DFT results

| compound | case | theory | remark | result |
|---|---|---|---|---|
| orthorhombic-phase (100) Hf0.5Zr0.5O2 on top of a-SiO2 | Zr atom (bonded to 6 O at 2.08 to 2.45 Å and 1 F at 2.16 Å; bonded to the added F; 1.8 Å into the orthorhombic Hf0.5Zr0.5O2 from the interface) at an O vacancy with added F (charge -1; 0.7 Å into the orthorhombic Hf0.5Zr0.5O2 from the interface) in a stack | r2SCAN ΔSCF on HSE06 geometries | atoms' shifts narrowly missed their lab check; one small model of the interface; the alloy is an ordered stand-in | defect-induced shift in the Zr 3d binding energy of the same atom -1.83 eV |
| monoclinic O2Zr | substitutional chlorine impurity at the oxygen site neighboring a substitutional lanthanum impurity at the zirconium site, charge 0, on the O site with 3 Zr at 2.05 to 2.16 Å, atom: Zr with 6 O at 2.05 to 2.30 Å and 1 Cl at 2.46 Å, 2.5 Å from the defect | HSE06 ΔSCF on r2SCAN geometries | such values missed their lab check, which had only other elements | Zr 3d core-level shift (CLS) referenced to the ideal bulk crystal 0.03 eV |